[DD-RSH-CAM] NaSmGeO4 [Pnma] (remark: 4f levels left out): calculated band gap = 7.5 eV
[r2SCAN meta-GGA] MgZr3Co8 [R3m]: crystal density = 7.77 g/cm3, decomposition energy (negative if stable) = 17 meV/atom, E_coh = 4.90 eV per atom, Fermi-level density of states = 1.00 per eV per atom